We ran SG4 on Sb substituting for Cu (6-fold site) in Ti3Cu3O [Fd-3m] (1 in 12) and found that its density of states within about 0.4 eV of the Fermi level is 0.883 states/eV per atom.